With PBEsol, we obtain for Cs2CuAuCl6 (I4/mmm) a formation energy of -1.18 eV per atom.